formula & case & method & remark & result \\
\hline
unsupported (001) slab of rutile GeO2 (space group P42/mnm) containing 7 cation layers & clean surface & r2SCAN+rVV10 & not checked against measurements; the k-mesh can miss a band edge & ionization energy averaged over both surfaces 7.25 eV; electron affinity averaged over both surfaces 5.93 eV; calculated E_gap (counting any surface states) 1.32 eV \\
α-AlF3 & Si in an interstitial position, using elemental reference phases for the atomic chemical potentials & HSE06 & a lower state may be missing; not checked against measurements & formation energy for EF in the middle of the band gap 4.93 eV; favored charge state for the Fermi level at the gap center 2 e; defect formation energy of the +2 charge state for EF at the valence band edge -5.60 eV; defect formation energy of the 0 charge state for EF at the valence band edge 7.05 eV; defect formation energy of the -1 charge state for EF at the valence band edge 15.73 eV; defect formation energy of the -2 charge state for EF at the valence band edge 25.21 eV \\